Computed values

ScV3O9 (space group C2/m), (10-1) surface; PET-MAD; adsorption energy of intact CH₄ from a machine-learned potential, with geometries optimized by the same potential: -0.33 eV
Al₂BiAcO₆ (space group R3, rhombohedral); HSE06; net magnetization: 0.00 μ_B/atom
Pd₁₀Ni₈Ti₄ScLu (space group P4/mmm, tetragonal); r²SCAN; volume per atom: 13.7 A^3/atom
MgGdBO₄ (space group Pnma, orthorhombic); r²SCAN (remark: the magnetic order is undecided); maximum local moment m_max: 6.84 μ_B; saturation magnetic polarisation Js: 0.00 T; energy gain of the FM state over the most stable alternative spin configuration: 0.0 meV per magnetic atom
SrN₄ (space group I4₁/amd, tetragonal); r2SCAN+rVV10; ΔEf: -0.33 eV/atom
LiTlSe2 (space group I-42d); r²SCAN; ΔEf: -0.74 eV/atom
NiZr₂Si₄SbTe (space group P4mm, tetragonal); r²SCAN; shear modulus μ: 49 GPa; E: 113 GPa
AuMo₂Ti (space group P4/nmm, tetragonal); r²SCAN; net magnetization: 0.00 μ_B/atom